monoclinic ordered GeS0.5Se0.25Te0.25 (space group Pm), -2% [100] uniaxial strain; HSE06@PBE; calculated minimum direct band gap 1.106 eV
hexagonal Be2InN2Cl (space group P-6m2); DFT-PBE; calculated minimum direct band gap 0.854 eV
trigonal ordered In0.25Ga0.75S (space group P3m1), at the lattice parameters of InGa3Se4; r2SCAN+D3(BJ); calculated minimum direct band gap 1.007 eV
SnHfS4 (space group P-3m1), on the lattice of SnPtS4; PBE+D3(BJ); calculated minimum direct band gap 1.409 eV
tetragonal PbHfO2S (space group P4/mmm); DFT-PBE; calculated minimum direct band gap 1.486 eV
monoclinic rubidium hydrosulfide (space group P2_1/m); PBEsol+D3; calculated minimum direct band gap 3.060 eV
triclinic TiGeSi2N4O2 (space group P1), -1% [010] uniaxial strain; HSEsol; calculated minimum direct band gap 4.104 eV
monoclinic ordered GaAs0.8Sb0.2 (space group Cm); HSE06@PBE; calculated minimum direct band gap 0.905 eV